DFT results

* amorphous InGaZnO4, Ga atom (neighbours O at 1.89, 1.90, 1.93 and 1.94 Å; H at 1.76 Å; nearest metal Zn at 2.81 Å; 1.76 Å from the defect) at interstitial H (charge -1; as H on metal; nearest metals Ga at 1.8 Å, In at 2.0 Å, Ga at 2.9 Å, In at 2.9 Å and In at 3.0 Å): LAK on r2SCAN geometries (remark: such values missed their lab check; a learned potential made the glass; usually not the lowest form at this charge) quadrupole interaction constant C_Q of the ⁷¹Ga nucleus 17.9 MHz, asymmetry parameter η of the electric field gradient tensor 0.53